DFT-PBEsol run on ε-In2S3, [11-20]–[1-100] shear strain: +3.6% finished: electron effective mass = 0.08 m_e
DFT-PBEsol run on AlKSTe (I212121, orthorhombic), using the AgAlSTe cell parameters finished: hole mass (harmonic mean over directions) = 1.104 m_e
HSE03+SOC run on TaHf3SiGe (Aem2, orthorhombic) finished: calculated band gap = 0.00 eV
DFT (r2SCAN) run on MnMg3O4 (Cmmm, orthorhombic) finished: bulk modulus = 166 GPa
Stillinger-Weber (force field) run on ordered Hg0.5Zn0.5Se (Ima2, orthorhombic) finished: volume = 25.3 Å³/atom
rSCAN run on Al3CoHf2 (P63/mmc, hexagonal) finished: volume = 16.0 Å³/atom
DFT-PBEsol run on SnAu2SbBi2 (Cm, monoclinic), pressure: 2 GPa (remark: doubtful: the k-mesh, or the interpolation on it, may be too coarse) finished: density of states within about 0.2 eV of the Fermi level = 0.356 states/eV per atom
DFT (r2SCAN) run on HfBi2SnO6 (R3, rhombohedral) finished: formation energy = -1.94 eV/atom
DFT (r2SCAN) run on GaPu (I4/mmm, tetragonal) (remark: doubtful: it relaxed to a cell whose proportions differ from the given one's by over 8%) finished: density of states within about 0.2 eV of the Fermi level = 1.481 states/eV per atom, spin polarisation near the Fermi level = 77.37 %, largest spin moment on one atom = 5.368 μB
PET-MAD-S 1.6 (machine-learned potential) run on ordered KBr0.8I0.2 (C2/m, monoclinic) finished: bulk modulus = 14 GPa
DFT-PBEsol run on Cu2MnSbS4 (Fmm2), spins parallel finished: lattice constant a = 7.748 Å, lattice constant b = 7.748 Å, lattice constant c = 10.59 Å, density = 4.516 g/cm³, mean distance to the nearest neighbour = 2.315 Å
DFT-PBEsol run on GeSb2Se4 (I-4m2, tetragonal) finished: volume = 25.4 Å³/atom